Simulation summary

crystal  symmetry  functional  electronic density of states near the Fermi level (within about 0.4 eV) [states/eV per atom]  spin polarization near the Fermi level [%]  largest on-site spin moment [μB]
ZrTaCoSi₂  F222  HSE06  0.370  11.60  1.923